PBEsol run on InAl2P2Sb in P3m1, No. 156 finished: bulk modulus = 63 GPa